First-principles data

* amorphous Hf50Al39Si11 oxynitride with 13% N: r2SCAN+rVV10 (remark: a learned potential made the glass; this method failed its lab check; its conductivities tend to be low) Allen-Feldman thermal conductivity at 300 K 0.817 W/(m K), thermal diffusivity at 300 K 0.336 mm²/s
* non-crystalline Hf0.5Zr0.34Al0.16O1.326N0.396: r2SCAN+rVV10 (remark: a learned potential made the glass; this method failed its lab check; its conductivities tend to be low) Allen-Feldman thermal conductivity at 300 K 0.850 W/(m K), thermal diffusivity at 300 K 0.342 mm²/s
* non-crystalline Sb23Te77 (at.%): r2SCAN+rVV10 (remark: a learned potential made the glass; this method failed its lab check; its conductivities tend to be low) Allen-Feldman thermal conductivity at 300 K 0.161 W/(m K), thermal diffusivity at 300 K 0.141 mm²/s
* non-crystalline Ga20Ge34Te30Se16 (at.%): r2SCAN+rVV10 (remark: a learned potential made the glass; this method failed its lab check; its conductivities tend to be low) Allen-Feldman thermal conductivity at 300 K 0.187 W/(m K), thermal diffusivity at 300 K 0.134 mm²/s
* non-crystalline (SiO2)0.844(P2O5)0.092(B2O3)0.064: r2SCAN+rVV10 (remark: a learned potential made the glass; this method failed its lab check; its conductivities tend to be low) Allen-Feldman thermal conductivity at 300 K 0.822 W/(m K), thermal diffusivity at 300 K 0.492 mm²/s
* non-crystalline (SiO2)0.81(B2O3)0.101(La2O3)0.089: r2SCAN+rVV10 (remark: a learned potential made the glass; this method failed its lab check; its conductivities tend to be low) Allen-Feldman thermal conductivity at 300 K 0.683 W/(m K), thermal diffusivity at 300 K 0.395 mm²/s
* non-crystalline (La2O3)0.44(Ta2O5)0.31(Al2O3)0.25: r2SCAN+rVV10 (remark: a learned potential made the glass; this method failed its lab check; its conductivities tend to be low) Allen-Feldman thermal conductivity at 300 K 0.703 W/(m K), thermal diffusivity at 300 K 0.315 mm²/s
* non-crystalline Si0.68Ca0.32O1.264N0.277: r2SCAN+rVV10 (remark: a learned potential made the glass; this method failed its lab check; its conductivities tend to be low) Allen-Feldman thermal conductivity at 300 K 0.871 W/(m K), thermal diffusivity at 300 K 0.441 mm²/s